Be13 Gd1 (Fm$\bar{3}$c, no. 226)
functional: r²SCAN
mean Bader basin volume (Gd): 16.5 Å³
mean Bader basin volume (Be): 9.0 Å³

Br4 Cl8 Pd3 Rb6 (Amm2, no. 38)
functional: r2SCAN+rVV10
mean Bader basin volume (Rb): 27.0 Å³
mean Bader basin volume (Pd): 22.9 Å³
mean Bader basin volume (Br): 37.7 Å³
mean Bader basin volume (Cl): 31.5 Å³

O2 Sb1 Sr2 Te2 (C2/m, no. 12)
functional: r2SCAN+rVV10
mean Bader basin volume (Sr): 18.7 Å³
mean Bader basin volume (Sb): 18.8 Å³
mean Bader basin volume (O): 15.7 Å³
mean Bader basin volume (Te): 42.4 Å³

Au1 Ca1 Cu1 Si2 (I$\bar{4}$m2, no. 119)
functional: r²SCAN
mean Bader basin volume (Ca): 13.2 Å³
mean Bader basin volume (Cu): 14.7 Å³
mean Bader basin volume (Au): 23.7 Å³
mean Bader basin volume (Si): 17.8 Å³

alpha-VIr (Cmmm)
functional: r²SCAN
mean Bader basin volume (V): 8.8 Å³
mean Bader basin volume (Ir): 18.4 Å³

Cu1 Ga1 Sr1 (P$\bar{6}$2m, no. 189)
functional: r²SCAN
mean Bader basin volume (Sr): 19.2 Å³
mean Bader basin volume (Cu): 22.4 Å³
mean Bader basin volume (Ga): 24.2 Å³

Al1 Mn3 Pd4 (I4/mmm, no. 139)
functional: r²SCAN
mean Bader basin volume (Mn): 11.5 Å³
mean Bader basin volume (Pd): 18.9 Å³
mean Bader basin volume (Al): 7.4 Å³

Fe2 O6 Pt1 (Pnnm, no. 58)
functional: r2SCAN+U
mean Bader basin volume (Fe): 7.3 Å³
mean Bader basin volume (Pt): 11.8 Å³
mean Bader basin volume (O): 11.8 Å³